Computed values

- step HCl* → Cl* + H* on the Si-terminated NbSi₂(101̄2) surface with a Cl precoverage of 5.2 nm⁻², 1.53 nm² cell: harmonic transition-state theory on RPBE//rev-vdW-DF2 (remark: any barrier to entering the layer is left out) log10 of the reaction probability per collision from the gas (300 °C, if the layer doesn't block it) -5.4
- B4 ZnO, silver on the zinc site complexed with a vacant oxygen site, in its lowest form at each charge: HSE (remark: not checked against measurements) change in formation energy at a hydrostatic volume change of -1.5% (charge +2, Fermi level at the valence band top) 236 meV, change in formation energy at a hydrostatic volume change of +1.5% (charge +2, Fermi level at the valence band top) -241 meV, change in formation energy at +2% biaxial strain in the (001) plane (charge +2, Fermi level at the valence band top) -574 meV, change in formation energy at -1% strain under uniaxial stress along [100] in the most favourable orientation (charge +2, Fermi level at the valence band top) 89 meV, change in formation energy at +1% strain under uniaxial stress along [100] in the most favourable orientation (charge +2, Fermi level at the valence band top) -82 meV
- polar orthorhombic (Pca21) Hf0.5Zr0.5O2 with Mg on 3.12% of the cation sites, compensating vacancies on 1.56% of the O sites and uncompensated vacancies on 1.56% of the O sites, stress-free, one quasi-random Zr16Hf15MgO62 cell: r2SCAN+rVV10 volume per cation site 33.39 Å³, mean polar displacement of the anions from their fluorite sites 0.271 Å
- low-density a-InGaZnO₄ (ρ = 5.53 g/cm³), O atom (neighbours Ga at 1.82 Å (which has 4 O), In at 2.04 Å (5 O), In at 2.26 Å (4 O); 3.21 Å from the defect) at an O vacancy (charge 0; the missing O was bonded to 2 In and 1 Ga; nearest metals In at 1.9 Å, In at 2.0 Å, Ga at 2.9 Å, Zn at 3.9 Å and Zn at 4.0 Å), 1 eV broadening, energy scale calibrated to ZnO's measured peak: r2SCAN with a full core hole (remark: such values missed their lab check; a learned potential made the glass) onset of the O K-edge absorption (where the cross-section reaches 0.25 Mb) 531.35 eV, centroid of the O K-edge absorption (over 528 to 548 eV) 538.54 eV, peak energy of the O K-edge absorption (1st of 3 peaks) 534.6 eV, peak energy of the O K-edge absorption (2nd of 3 peaks) 536.7 eV, peak energy of the O K-edge absorption (3rd of 3 peaks) 544.3 eV
- amorphous indium zinc oxide with an atomic In:Zn ratio of 2:1, O atom (bonded to 2 In and 1 Zn; 3.35 Å from the defect) at interstitial H (charge +1; as a hydroxyl; nearest metals Zn at 2.4 Å, Zn at 2.5 Å, In at 2.6 Å, Zn at 2.6 Å and Zn at 3.0 Å): r²SCAN (remark: such values missed their lab check; a learned potential made the glass) quadrupole coupling C_Q of ¹⁷O 4.59 MHz, field-gradient asymmetry η 0.16
- bare (111)-oriented Ir, band of the antisymmetric Mo-F stretch of F bonded to Ir and Mo (one mode per cell) at the reacting site after the step MoF6 → MoF5* + F*, 1.0 nm² cell: r2SCAN+rVV10 (remark: such values missed their lab check in r2SCAN+rVV10; the product may have lower forms) harmonic wavenumber 340 cm-1
- alpha-quartz GeO2 in P3121, Al on Ge's site next to F on O's site, charge +1, spin 1/2, about C1 symmetry, nucleus: Ge with 4 O at 1.73 to 1.75 Å, 4.03 Å from the atom with the most spin: DD-PBE0 on HSE06 geometries (remark: HSE06, which gave the structure, may spread the hole too far; the isotropic part lacks core polarization) isotropic ⁷³Ge hyperfine coupling a 1.72 MHz, axial ⁷³Ge hyperfine coupling b (A∥ = a + 2b) -0.08 MHz
- amorphous indium zinc oxide with an atomic In:Zn ratio of 1:5, Zn atom (bonded to 4 O; to 5 O without the defect; 3.79 Å from the defect) at interstitial H (charge -1; as a hydroxyl; nearest metals Zn at 2.5 Å, Zn at 2.5 Å, Zn at 2.5 Å, Zn at 2.6 Å and Zn at 3.1 Å): r²SCAN (remark: such values missed their lab check; a learned potential made the glass; it may ionize in a larger cell; metals trap two of the electrons, and in HSE06 such forms are almost never as stable as charge +1) quadrupole coupling C_Q of ⁶⁷Zn -22.6 MHz, field-gradient asymmetry η 0.36
- InSb (F-43m) with Se on 1.56% of the Sb sites (2.3×10²⁰ cm⁻³), periodic array of neutral dopants, at the undoped r2SCAN+rVV10 lattice, no spin-orbit coupling: LAK on r2SCAN geometries (remark: not checked against measurements; the band is ill-defined at some k-points; the Fermi level is uncertain; the sampled k-points may miss some valleys) Fermi level above the conduction band edge 0.821 eV
- amorphous multicomponent oxide with In, Ga and Zn cations in a mole ratio of 2:3:1, O atom (bonded to 2 In, 1 Ga and 1 Zn; 3.61 Å from the defect) at interstitial H (charge -1; as a hydroxyl; nearest metals Zn at 2.4 Å, Ga at 2.6 Å, In at 2.7 Å, In at 2.8 Å and Ga at 3.0 Å): HSE06 on r2SCAN geometries (remark: such values missed their lab check; a learned potential made the glass; it may ionize in a larger cell; metals trap two of the electrons, and in HSE06 such forms are almost never as stable as charge +1) quadrupole coupling C_Q of ¹⁷O 2.25 MHz
- tantalum at a Σ7 (321)[1̄11] symmetrical tilt grain boundary in face-centered cubic rhodium, substituting for Rh, 3.7 solute atoms per nm²: LAK + Landauer transport (remark: the same calculation in r2SCAN missed its lab check on pure metals' clean boundaries; may not be converged) specific resistance added to the clean boundary's 0.132 fΩ m², specific resistance 0.627 fΩ m², mean electron reflection probability 59.3 %, Landauer conductance per area 0.9464 ×10¹⁵ S/m²
- Cl_O in amorphous Ga-Zn oxide (Ga:Zn = 1:1), mean over sites: DD-PBE0 (remark: a learned potential made the glass; not checked against measurements; some of its traps are shallow in r2SCAN, and may ionise in a larger cell) transition level below conduction band (+1/-1) 0.41 eV
- diamond cubic Si in Fd3̄m, sulfur at a substitutional site complexed with fluorine in an interstitial position, charge 0, spin 1/2, about Cs symmetry, nucleus: Si with 4 Si at 2.36 to 2.37 Å, 8.06 Å from the atom with the most spin: PBEsol on HSE06 geometries (remark: probably depends on the cell's size; sensitive to the k-mesh; the isotropic part lacks core polarization) isotropic ²⁹Si hyperfine coupling a -19.7 MHz, axial ²⁹Si hyperfine coupling b (A∥ = a + 2b) -0.24 MHz
- H₂SO₄-induced Ti–N bond rupture in the oxidized titanium nitride surface model Ti(OH)₃-NHTi(OH)₃ under aqueous conditions, 3 further explicit waters, etchant at 1 mol/L, its parts already together, a path on which the metal first binds the new group: r2SCAN-D4/SMD//B3LYP-D4 (remark: this method missed its lab check; the metal has fewer neighbors than in many solids, so may react far more easily than its film; the metal may hold too few waters; ωB97M-V's barriers on metals are below measured ones; forms with a further bridge, which can be much lower, were left out) Gibbs energy barrier at 25 °C (largest rise from the reactants or any minimum reached first) 27.0 kJ/mol, log10 of the Eyring rate per bond in s⁻¹ (25 °C, 1 mol/L of preassociated etchant) 8.1
- zinc-blende GaAs, copper on the gallium site complexed with silicon on the gallium site, charge -1, Cs symmetry, local vibrational mode: the 3rd highest of 3: RPBE at r2SCAN's lattice harmonic wavenumber (64-site cell, one k-point) 362 cm-1
- monoclinic HfO₂ in P2₁/c, aluminum on the hafnium site complexed with indium on the hafnium site, charge -1, spin 1/2, about C1 symmetry, nucleus: Hf with 7 O at 2.03 to 2.29 Å, 2.13 Å from the atom with the most spin: PBEsol on HSE06 geometries (remark: this charge is never the stable one) net spin on the atom (in its Voronoi cell) -0.010 electrons
- clean RuAl(110) surface, ordered monolayer of the alkyne C20H38 (R-C≡CH → RCC* + ½ H2, R = octadecyl), 3.99 molecules per nm², 1 per cell: rev-vdW-DF2 (remark: this kind of calculation missed its lab check; r2SCAN+rVV10's magnetism here may be an artefact; such changes were mostly too negative) change in work function on coating -0.73 eV
- the gas-phase dissociative electron attachment e⁻ + Co(CO)(NO)(PMe3) → Co(CO)(PMe3) + NO⁻: B2GP-PLYP-D3(BJ)//ωB97X-D3(BJ) (remark: not checked against measurements; spin-contaminated; an electronic state is unsure) thermochemical threshold energy at 0 K 2.33 eV
- a-Si₂N₂O with 1.7 NH₂/nm², 3.4 OH/nm² and 3.4 NH/nm², C atom (bonded to 3 H and Al; one of 3 alike) of intact adsorbed AlMe3, coverage 0.85 per nm²: HSE06 ΔSCF on r2SCAN+rVV10 geometries (remark: its lab check passed, but had no case like this; one small patch, and a learned potential made the glass; the surface is metastable, as it has a lower form) core-level C 1s binding energy (from the vacuum level of the adsorbate-free surface, calibrated to one measured line) 287.89 eV
- 4H-SiC in P63mc, O on C's site next to Sc on Si's site, in its lowest form at each charge: HSE (remark: not checked against measurements) change in formation energy at a hydrostatic volume change of -1.5% (charge 0) 213 meV, change in formation energy at a hydrostatic volume change of +1.5% (charge 0) -212 meV, change in formation energy at +2% biaxial strain in the (001) plane (charge 0) -642 meV, change in formation energy at -1% strain under uniaxial stress along [100] in the most favourable orientation (charge 0) 59 meV, change in formation energy at +1% strain under uniaxial stress along [100] in the most favourable orientation (charge 0) -192 meV
- amorphous multicomponent oxide with In, Ga and Zn cations in a mole ratio of 1:1:4, Ga atom (with a share of the trapped electrons; neighbours O at 1.89, 1.91 and 1.94 Å; nearest metal Zn at 2.56 Å; 1.51 Å from the defect) at an O vacancy with one H 2.1 Å away (charge -1; as H on metal; the missing O was bonded to 1 Ga and 2 Zn; the metals nearest to the vacant site are Ga at 1.5 Å, Zn at 1.6 Å, Zn at 1.9 Å, Ga at 3.3 Å and Zn at 3.4 Å): LAK ΔSCF on r2SCAN geometries (remark: not checked against measurements; a learned potential made the glass; it may ionize in a larger cell; metals trap two of the electrons, and in HSE06 such forms are almost never as stable as charge +1; without the cell's charged background, about 0.2 eV higher per unit of positive charge) core-level Ga 2p binding-energy shift (relative to its element's mean in the defect-free film) -0.30 eV
- hydrogen-doped P6₃mc ZnO with 1.39% substitution on the oxygen sublattice (5.9×10²⁰ dopant atoms/cm³), periodic array of neutral dopants, at the undoped r2SCAN lattice: r²SCAN (remark: not checked against measurements) mean linear lattice strain if the cell were freed 0.056 %, lattice strain along c if the cell were freed 0.156 %, lattice strain perpendicular to c if the cell were freed 0.006 %, linear lattice strain per dopant density 0.95 Å³, theoretical change in the band gap from the dopants' lattice strain alone -0.004 eV
- rs-SrO (16-f.u. supercell, 1 Sr replaced with Be), stress-free, space group R3m, pseudocubic axes a ≤ b ≤ c: LDA (remark: the same calculation in r2SCAN+rVV10 missed its lab check) soft-mode frequency along a 218 cm-1, soft-mode frequency along b 218 cm-1, soft-mode frequency along c 218 cm-1, soft-mode share of the ionic permittivity along a 0.33, soft-mode share of the ionic permittivity along b 0.33, soft-mode share of the ionic permittivity along c 0.33
- aqueous cleavage of the Ge-Si bond of Ge(OH)2-Si on an edge of a ten-atom cage cut from silicon and capped with H, as on a (100) face, with Si elsewhere (a cluster model of SiGe) by HF2⁻, 3 further explicit waters, etchant at 1 mol/L, associative path: B3LYP-D4/C-PCM (remark: this method missed its lab check; ωB97M-V's barriers for Ge and SiGe are far above those from measured etch rates) Gibbs energy rise at 25 °C (between the two points that set ωB97M-V's barrier) 125.0 kJ/mol